DFT results

Ga5AlSb6 in Cm by DFT (PBEsol) => V/N 28.7 Å³ per atom